Calculated properties

[PBE+D3(BJ)] rhombohedral Hg2SeTe in R3m: lowest zone-centre optic mode frequency (negative when imaginary) = 16.89 1/cm
[DFT (r2SCAN)] tetragonal rubidium tribromide in I4/mmm: computed band-gap energy = 0.00 eV
[DFT-LDA] orthorhombic O4SiSn in Pmn21, +1.5% biaxial (100) strain at constant perpendicular cell length: strain energy per atom = 6.781 meV per atom, average of the two in-plane principal stresses (tension taken as positive) = 7.048 GPa
[SevenNet-l3i5 (machine-learned potential)] Ti2Rh5Co2Al5 in P4mm: Voigt–Reuss–Hill shear modulus = 51.39 GPa, isotropic Young's modulus in the Voigt–Reuss–Hill (VRH) scheme = 142.1 GPa, C11 = 236.4 GPa, C12 = 179.3 GPa, C13 = 190.2 GPa, C33 = 229.5 GPa
[GFN1-xTB (tight binding)] monoclinic Ga3InO6 in Cm: volume = 11.9 Å³/atom
[DFT (PBE)] tetragonal O6RuSr2Zr in P4/mmm, under an applied pressure of 10 GPa: lattice constant a = 4.000 Å, unit cell dimension c = 8.001 Å, ρ_calc = 6.012 g/cc, average nearest-neighbour interatomic distance = 2.141 Å, mean bond length between the Zr site and its 6 nearest neighbours = 2.017 Å
[r²SCAN+rVV10] Zr2WMoN4 in Cm (remark: doubtful: it includes the strain energy of another functional's geometry): formation energy from the elements = -1.08 eV atom⁻¹
[DFT (PBEsol)] trigonal CoIrMo2 in P3m1: net magnetic moment μ = 0.15 μB/atom